transition-state theory on HSE06-D3(BJ)//r²SCAN+rVV10 run on fluorine-functionalized amorphous HfO₂ at a coverage of 6.7 F/nm², reaction Hf(NMe2)4 → Hf(NMe2)3* + NMe2* (Hf(NMe2)4 = tetrakis(dimethylamido)hafnium), supercell area 1.19 nm², p_gas = 10 Pa (remark: r2SCAN+rVV10 missed its lab check on sticking probabilities; a lower path may exist; one patch of a glass that a learned potential made; the saddle may be that of another motion; the slab has a lower form) finished: Arrhenius activation energy referenced to the adsorbed state at 250 °C = 1.28 eV, log10 k_fwd (k_fwd in s⁻¹, adsorbed reactant) at 250 °C = 3.1, log10 of the rate constant of the reverse reaction in s⁻¹ at 250 °C = -0.5, log10 of the forward turnover frequency in s⁻¹ at 250 °C, neglecting the reverse reaction = 3.0